* La3RhPd2 [Cmmm, No. 65]: DFT-r2SCAN calculated electronic band gap 0.00 eV
* Tl2BaP4O12 [I-4, No. 82]: DFT-HSE06 calculated electronic band gap 5.61 eV
* Rb4InI5 [I4, No. 79]: DFT-HSE06 calculated electronic band gap 3.50 eV
* C16H16N2O3S [P-1, No. 2]: DFT-HSE06 calculated electronic band gap 3.32 eV